{"compound": "silicon (Si)", "system": "substitutional O impurity, energetically preferred configuration in each charge state", "method": "HSE06 hybrid DFT", "remark": "a charge isn't stable at this strain", "strain-induced change in formation energy of the defect in charge state -1 with the Fermi level at the valence band maximum, most favourable orientation, (001) biaxial strain of -2% [meV]": -659}